DFT results

Compound & Space group & System & Theory & Remark & Average electron effective mass [m_e] \\
\hline
N$_3$O$_4$Sc$_3$Ti$_2$ & I-4m2 & - & LDA & - & 0.52 \\
In4Te2SeS & P3m1 & -4.5% biaxial strain in the (0001) plane, other dimensions held & PBE+D3(BJ) & - & 0.08 \\
Ca$_4$HfO$_6$ & R-3c & - & PBEsol & doubtful & 1.37 \\
BBaF$_{10}$P & P-62m & - & PBEsol & - & 0.71 \\
Ba$_3$O$_8$SrZr$_2$ & Amm2 & +1.5% [001] uniaxial strain & mBJ & doubtful & 0.64 \\
H$_8$Li$_2$TiZn & P-1 & uniaxial strain ∥ [001]: +3%, transverse dimensions constant & PBEsol & doubtful & 1.37 \\
GeMnO$_3$ & R3c & - & mBJ & not the ground state & 0.35 \\
Pb3Ti2O7 & I4/mmm & - & PBE & - & 0.69 \\
ScCu2AlO4 & P-3m1 & - & PBE & - & 0.59 \\
MgSSeZn & P3m1 & - & PBEsol & - & 0.17 \\
Ruddlesden-Popper O$_4$Sr$_2$Zr & I4/mmm & +0.8% (001) biaxial strain & revTPSS & doubtful & 0.53 \\
SnHfS4 & - & sheet & optB88-vdW & doubtful: the gap is so narrow that the bands may be inverted & 0.33 \\